Calculated properties

## adatom of gold on the P21/m AuAl(001) surface with aluminum as the topmost layer, ideal bulk cut, most stable termination, unit cell with β = 92°
r²SCAN results
remark: not checked against measurements; its lowest form is Al vacancy plus Al adatom plus Au adatom; this ideal face wouldn't be stable in equilibrium
E_f,eff (300 °C, stoichiometric bulk reference): 0.33 eV

## Co adatom on Si-terminated fluorite CoSi2(111), bulk-terminated, minimum-surface-energy termination
r²SCAN results
remark: not checked against measurements; a lower form of the defect may exist; this ideal face wouldn't be stable in equilibrium
E_f,eff (300 °C, stoichiometric bulk reference): 0.55 eV

## atomic Ru adsorbed on the Al/Ru-terminated (112) facet of Ru2Al3 (structure type Os2Al3), bulk-terminated, minimum-surface-energy termination
RPBE results
remark: not checked against measurements; uses lower magnetic states in which it wasn't relaxed; this ideal face wouldn't be stable in equilibrium
E_f,eff (300 °C, stoichiometric bulk reference): 0.95 eV

## Si atom adsorbed on the Si-terminated C40-TaSi2(10-10) surface, terminating atoms displaced, lowest energy found at the periodicity of the truncated bulk
GGA-PBEsol results
remark: not checked against measurements; its lowest form is Si vacancy plus 2 × Si adatom; this form of the face wouldn't be stable in equilibrium
E_f,eff (300 °C, stoichiometric bulk reference): -0.13 eV